Calculated properties

With DFT-LDA, we obtain for layered hexagonal (held flat) AlN with Ga on 12.5% of the cation sites and Gd on 12.5% of the cation sites (stress-free, one quasi-random Al36Ga6Gd6N48 cell) (remark: not checked against measurements) a lattice constant a of 3.375 Å and a lattice constant c of 4.314 Å.